At the BEEF-vdW on rescaled rev-vdW-DF2 geometries level, the Si-terminated IrSi(011) slab with one In atom substituted for Si in its uppermost atomic plane (indices refer to a cell with b < a < c) (remark: the same calculation in rev-vdW-DF2 missed its lab check on pure metals) shows a substitution energy (In taken from gaseous InH3 minus 3/2 H2, Si returned to solid Si) of -1.43 eV.
At the RPBE ΔSCF on r2SCAN+rVV10 geometries level, a C atom (bonded to 2 O and C) of intact adsorbed tBuCOOH on Ru(0001) surface with a 1/4 ML p(2×2) oxygen adlayer in hcp hollow sites (θ = 0.99 nm⁻²) (remark: its lab check passed, but had no case like this) shows a core-level C 1s binding energy (from the Fermi level, calibrated to one measured line) of 287.24 eV.
According to rev-vdW-DF2, surface-bound SiF3I on silicon-terminated tetragonal MoSi2(112) has a longest F-Si bond length within the adsorbate of 1.59 Å and a Si-I bond length within the adsorbate of 2.41 Å.
According to RPBE//r2SCAN+rVV10, the reaction OH(surface) + 1/2 Cl2(g) → Cl(surface) + 1/2 O2(g) + 1/2 H2(g) on m-HfO2(001) with 7.6 bridging OH nm⁻², after Cl substitution of 5.7 OH nm⁻² (surface unit cell of 1.05 nm²) (remark: not checked against measurements) has a mean reaction energy (from zero up to this coverage) of 1.52 eV.